Computed values

crystal, method, remark, decadic logarithm of the infinite-pressure rate coefficient in cm³ s⁻¹ molecule⁻¹ for the singlet route at 100 °C, decadic logarithm of the infinite-pressure rate coefficient in cm³ s⁻¹ molecule⁻¹ for the singlet route at 200 °C, decadic logarithm of the infinite-pressure rate coefficient in cm³ s⁻¹ molecule⁻¹ for the singlet route at 300 °C, decadic logarithm of the infinite-pressure rate coefficient in cm³ s⁻¹ molecule⁻¹ for the singlet route at 400 °C
gas-phase oxidative addition RhCp + CH4 → RhH(CH3)Cp, transition-state theory with Eckart tunneling on CCSD(T)//ωB97X-D3(BJ), "the same calculation in ωB97M-V missed its lab check on rates; needs a change of spin, so may be far slower; may be far slower at low pressure; its basis overbinds saddles with such heavy atoms, so the barrier is probably too low", -11.0, -11.3, -11.5, -11.5